{"compound": "β-NiC2O4", "method": "r2SCAN+U", "magnetic moment [μB per atom]": 0.00}
{"compound": "Cu8Al15RhO32", "space_group": "C2/m", "method": "r2SCAN+U", "formation enthalpy [eV atom⁻¹]": -2.51}